ωB97X-D3(BJ) predicts that gaseous WCl5(NiPr2) (name: pentachloro(diisopropylamido)tungsten) has a largest Cl-W-N angle of 180 degrees.